{"compound": "LaAgSeS", "space_group": "P3m1", "method": "HSEsol", "remark": "doubtful", "mean electron effective mass [electron masses]": 0.39}
{"compound": "InGaAlP3", "space_group": "C2221", "method": "r²SCAN", "mean electron effective mass [electron masses]": 0.36}
{"compound": "SrMnF6", "space_group": "R-3m", "method": "GGA-PBEsol", "mean electron effective mass [electron masses]": 4.66}
{"compound": "Cd2GeSe4", "space_group": "I-42m", "method": "mTASK", "mean electron effective mass [electron masses]": 0.29}
{"compound": "Sr6S5Se", "space_group": "C2/m", "method": "r2SCAN+D3(BJ)-ATM", "remark": "doubtful", "mean electron effective mass [electron masses]": 0.41}
{"compound": "CuScGeS4", "space_group": "I-4", "method": "r²SCAN", "mean electron effective mass [electron masses]": 1.18}
{"compound": "BiGaTe3", "space_group": "Cmc21", "method": "r2SCAN+rVV10", "remark": "doubtful", "mean electron effective mass [electron masses]": 0.30}
{"compound": "Ca4BiTe2Cl", "space_group": "I4/mmm", "method": "BLYP", "remark": "doubtful", "mean electron effective mass [electron masses]": 0.41}
{"compound": "LuInTa2O8", "space_group": "Cm", "method": "r²SCAN", "mean electron effective mass [electron masses]": 1.33}
{"compound": "K4Na2Li2Te3Se", "space_group": "Fmm2", "method": "GGA-PBEsol", "mean electron effective mass [electron masses]": 0.23}
{"compound": "LuYO3", "space_group": "P2/m", "method": "r²SCAN", "mean electron effective mass [electron masses]": 0.54}
{"compound": "Rb3AuBr2", "space_group": "Immm", "method": "vdW-DF2", "mean electron effective mass [electron masses]": 0.67}
{"compound": "Zr4N4At3Br", "space_group": "Fmm2", "method": "HSE06+D3(BJ)", "mean electron effective mass [electron masses]": 0.42}
{"compound": "SnPb5S2Te4", "space_group": "Cm", "method": "r²SCAN", "remark": "doubtful", "mean electron effective mass [electron masses]": 0.22}
{"compound": "Zn2HfO4", "space_group": "C2/m", "method": "r2SCAN+D3(BJ)-ATM", "mean electron effective mass [electron masses]": 0.36}
{"compound": "Mg3Ge2CN6", "space_group": "C2/m", "method": "GGA-PBEsol", "mean electron effective mass [electron masses]": 0.49}